Zr₆BI₁₂ in R3̄, neutral Zr-site vacancy (V_Zr), 38-atom supercell, referenced to the pure elements
functional: BEEF-vdW
remark: doubtful: it includes the strain energy of another functional's geometry
defect formation energy: 2.73 eV

BaAlGeF in P4/nmm, neutral F-site vacancy (V_F), 32-atom supercell, referenced to the pure elements
functional: PBEsol
defect formation energy: 5.29 eV